Calculations on a Zn atom (bonded to 4 O at 1.89 to 1.99 Å) in amorphous In-Ga-Zn oxide (In:Ga:Zn = 1:1:2) (defect-free, quenched sample 5) with r²SCAN (remark: such values missed their lab check; a learned potential made the glass) yield a zinc-67 quadrupolar coupling C_Q of 18.2 MHz and an electric field gradient asymmetry parameter of 0.82.